Calculated properties

We ran revTPSS on rhombohedral Fe$_{2}$BiLaO$_{6}$ (R3, No. 146) (ferromagnetic order) (remark: doubtful: it includes the strain energy of another functional's geometry) and found that its formation energy from the elements is -1.78 eV/atom.
When trigonal SnZnN$_{2}$ (P3m1, No. 156) is calculated with MACE-MPA-0 (machine-learned potential), the formation energy from the elements is 0.09 eV/atom.